Calculations on a CoRh(110) slab (I4_1/amd) (film 9.0 angstroms in thickness) with r2SCAN+rVV10 yield an electronic density of states near the Fermi level (within about 0.2 eV) of 0.905 states/eV per atom, a spin polarization near EF of -47.65 % and a maximum site-projected spin moment of 2.233 μB.

With LDA, we obtain for PtCs2F4Br2 (I4/mmm) (remark: doubtful: it includes the strain energy of another functional's geometry) a ΔEf of -1.98 eV atom⁻¹.

Calculations on the (100) surface of Rb2KTcO4 (I-4) (9.5 Å film) with GGA-PBEsol yield a surface energy γ of 0.35 J/m².

Calculations on Zn3Cd2MgTe6 (Pm) with r²SCAN yield an a of 7.740 Å, a b of 4.457 Å and a lattice parameter c of 10.99 Å.

With r²SCAN, we obtain for the (110) surface of MnGaB (Cmmm) (11.1 Å film) a magnetic moment per atom of 0.71 μ_B/atom.

Calculations on tellurium incorporated on the arsenic sublattice (Te_As) (site 1 of 2) in B4PAs2Sb (Cm) (1 out of 12) with r²SCAN yield an a of 11.36 Å, a b of 3.438 Å, a lattice parameter c of 5.961 Å, an average distance from the dopant site to its 4 nearest neighbors of 2.255 Å and a relative variation of the volume per atom of 1.261 %.

Calculations on Ti4TaRu3Cu2 (R3m) with GGA-PBEsol yield an elastic stiffness coefficient c33 of 327.4 GPa, an elastic stiffness coefficient c44 of 44.68 GPa, a ν (Hill average) of 0.385, an isotropic aggregate VP of 5.399 km/s, a polycrystalline transverse sound velocity of 2.339 km/s and an elastic Debye temperature θD of 323.6 K.

Calculations on an Al4InY5(110) slab (P4/mmm) (film 7.6 angstroms in thickness) with r²SCAN yield a work function φ of 3.69 eV.

Calculations on W2Cr3V3 (R-3m) with r²SCAN yield an electronic density of states near the Fermi level (within about 0.4 eV) of 0.775 states/eV per atom.

Calculations on a (100) film of NiCoIr2 (about 7 Å thick, with iron in place of the outermost cobalt) with HSE06 (remark: doubtful) yield a work function φ of 4.66 eV.

With HSE06, we obtain for magnesium incorporated on the indium sublattice (Mg_In) in Ga3InZn4Ca2 (P-4m2) (1 out of 4) (remark: doubtful) a substitution energy E_sub of 0.17 eV.

With r2SCAN+rVV10, we obtain for As substituting for Te in WMo2S5Te (P3m1) (1 in 7) (remark: doubtful: the moment doesn't fit the electron count, so bands are partly filled on this k-mesh) a total magnetic moment per cell of 0.556 μB and a maximum site-projected spin moment of 0.037 μB.

Calculations on a neutral germanium-on-silicon antisite (Ge_Si) in Ge4Si (C2/m) (30-atom host supercell) with r²SCAN yield an average outward displacement of the defect's nearest neighbors of 0.040 Å and a maximum change in position of a host atom of 0.040 Å.

Calculations on Ga4In6As3P5Sb2 (Cm) with LDA (remark: doubtful: it includes the strain energy of another functional's geometry) yield an In3Ga2P4Sb–In3Ga2As4Sb mixing energy (R3m endmembers as reference) of 4.426 meV per atom.

With HSE06, we obtain for an AlCoIr2(11-20) slab (P3m1) (film 6.8 angstroms in thickness) (remark: doubtful) a work function φ of 4.33 eV.

Calculations on a neutral lanthanum monovacancy (V_La) in Fe2ScLaO6 (R3) (40-atom host supercell) with AM05 (remark: doubtful: the moment doesn't fit the electron count, so bands are partly filled on this k-mesh) yield a total magnetic moment per cell of 31.43 μB and a maximum site-projected spin moment of 3.649 μB.

Calculations on Al5Ir2NiCo2 (Cm) with r²SCAN yield an electronic density of states near the Fermi level (within about 0.4 eV) of 0.280 states/eV per atom, a spin polarization near EF of 38.08 %, a maximum site-projected spin moment of 1.007 μB and a Co2Ni3Al5–Co2Ir3Al5 mixing energy (C2/m endmembers as reference) of -13.03 meV per atom.

With SevenNet-l3i5 (machine-learned potential), we obtain for Rh5V (Cmmm) a lowest optical phonon frequency at Γ (imaginary shown as negative) of 82.85 cm^-1.

Calculations on a ScRbS2(11-20) slab (R-3m) (film 5.7 angstroms in thickness) with GGA-PBEsol yield an electron affinity (EA) of 2.73 eV.

With r²SCAN, we obtain for scandium incorporated on the magnesium sublattice (Sc_Mg) in AlB2-type MgB2 (P6/mmm) (1 out of 24) a substitution energy E_sub of -2.17 eV.

With SevenNet-l3i5 (machine-learned potential), we obtain for Ti2Co7 (Fmmm) a ΔEf of -0.23 eV atom⁻¹.

With PBEsol+D3(BJ), we obtain for Cd3Mg2STe4 (Imm2) a harmonic average of the effective mass of holes over crystal directions of 0.468 m0.

With LDA, we obtain for a Zn3PdY3Si2(10-10) slab (P-62m) (film 17.6 angstroms in thickness) a work function φ of 3.24 eV.

Calculations on lithium incorporated on the zinc sublattice (Li_Zn) (6-fold site) in Zn2Ta (P6_3/mmc) (1 out of 24) with HSE06 yield an electronic density of states near the Fermi level (within about 0.4 eV) of 0.471 states/eV per atom.

With HISS, we obtain for a (110) film of PdRhScMg (about 11 Å thick, with cadmium in place of the outermost magnesium) a theoretical band gap of 0.00 eV.

With LAK, we obtain for a sheet of LuOBr an ionization potential (IP) of 7.55 eV.

Calculations on Li4SSe (P4/mmm) with r²SCAN yield a volume of 16.5 Å3/atom.

Calculations on a BeGeSb2(110) slab (I-42d) (film 10.3 angstroms in thickness) with r²SCAN yield an ionization potential (IP) of 4.80 eV.

Calculations on scandium incorporated on the zirconium sublattice (Sc_Zr) in SnZrS4 (P2_1) (1 out of 4) with GGA-PBEsol yield a substitution energy E_sub of 0.63 eV.

With HSE06, we obtain for the (001) surface of Sr4Ag (I4/m) (8.1 Å film) (remark: doubtful) an electronic density of states near the Fermi level (within about 0.2 eV) of 0.794 states/eV per atom.

With GGA-PBEsol, we obtain for a GaIn4P2As3(100) slab (C2) (film 9.3 angstroms in thickness) an ionization potential (IP) of 4.55 eV.

Calculations on Au substituting for Ir (site 1 of 2) in Ru3Ir2 (P-6m2) (6.25% Au) with r2SCAN+D3(BJ)+SOC yield an electronic density of states near the Fermi level (within about 0.4 eV) of 0.875 states/eV per atom.